Simulation summary

When Gd5Ga3 [P4/ncc, No. 130] is calculated with r2SCAN, the average net Bader charge per Gd atom is 1.10 e and the average net Bader charge per Ga atom is -1.84 e.
We ran r2SCAN on KCuO [I4/mmm, No. 139] and found that its average net Bader charge per K atom is 0.81 e, its average net Bader charge per Cu atom is 0.42 e and its average net Bader charge per O atom is -1.23 e.